With DFT-r2SCAN, we obtain for NdGd3Ge4O14 [R-3m, no. 166] a formation enthalpy of -2.75 eV atom⁻¹.